Calculated properties

chalcopyrite-type CuPN₂, (110) plane strained biaxially by -2.4% by DFT-LDA -> calculated smallest direct gap 2.070 eV
Ba6Bi3IBr2 (space group C2/m) by r2SCAN meta-GGA -> formation energy -1.72 eV per atom
Hf1 Se6 Sn2 (space group R3̄), +2.4% [112̄0] uniaxial strain by rev-vdW-DF2 -> volume 26.7 Å³ per atom
B19 TiPd (space group Pmma) by rev-vdW-DF2 -> calculated band gap 0.00 eV
Ba2 O4 Y1 (space group I4/mmm) by r2SCAN meta-GGA -> volume 18.4 Å³ per atom
Al1 As3 Ga3 N1 (space group Pmm2) by HSE06 hybrid DFT -> volume 19.5 Å³ per atom
Ca1 Se1 Te3 Zn3 (space group R3m) by optB86b-vdW -> volume 30.4 Å³ per atom
1T-NbTe₂ (space group P3̄m1), under 0.5 GPa by optB88-vdW -> lowest optical phonon at the zone centre (negative if imaginary) 104.6 cm⁻¹
Pb1 S2 Sn1 (space group P4/mmm) by optB88-vdW (remark: without LO-TO splitting) -> highest zone-center phonon frequency 133 cm⁻¹
As2 Mg2 Sr1 (space group P3̄m1) by DFT (PBEsol) (remark: without LO-TO splitting) -> highest zone-center phonon frequency 266 cm⁻¹
Ag1 Al6 Cu1 (space group Cmmm) by r2SCAN meta-GGA -> lattice constant a 5.643 Å, lattice constant b 15.64 Å, lattice constant c 2.799 Å, density 4.481 g/cm³, mean distance to the nearest neighbour 2.717 Å
Cd1 Hg2 Mg1 Se4 (space group I4̄2m) by DFT-LDA -> elastic constant C33 62.13 GPa, elastic constant C44 17.34 GPa, Poisson's ratio (Hill average) 0.405, longitudinal speed of sound in a polycrystal 3.362 km/s, transverse speed of sound in a polycrystal 1.344 km/s, elastic Debye temperature 150.3 K
As2 Ca2 Cd1 Mg1 Sb2 Sr2 (space group Cm) by DD-r²SCANH -> calculated band gap 1.73 eV
Cs2 Pt1 S1 Se1 (space group Imm2) by PET-OMat-S+D3(BJ) (machine-learned potential) -> volume 30.1 Å³ per atom
H2 Se1 Sr2 (space group I4/mmm) by PET-OMAD-S (machine-learned potential) -> volume 19.4 Å³ per atom
Ge2 Ti3 Zr1 (space group I4mm) by MVS -> calculated band gap 0.00 eV